DFT results

Crystal, Space group, Theory, Mean distance from Hf to its 11 nearest neighbours [Å]
Hf2ZrNi3Al3, "Amm2, No. 38", DFT-PBEsol, 2.832